crystal & symmetry & theory & formation energy [eV per atom] \\
\hline
monoclinic Ag8Au2InSb & C2/m & MACE-MPA-0 (machine-learned potential) & -0.04 \\